First-principles data

Formula & Space group & Functional & ΔE relative to the F$\bar{4}$3m configuration [meV/atom] \\
\hline
orthorhombic TiSiO$_4$ & Pmma, orthorhombic & rigid-ion Morse (force field) & 13.25 \\
tetragonal BaSrHfTiO$_6$ & P4$_2$/mmc, tetragonal & DFT-PBE & 7.528 \\
tetragonal NbNiSi & P4/nmm, tetragonal & SevenNet-0 (machine-learned potential) & 198.5 \\
tetragonal MnCoS & P4$_2$/mmc, tetragonal & SevenNet-l3i5 (machine-learned potential) & 111.5 \\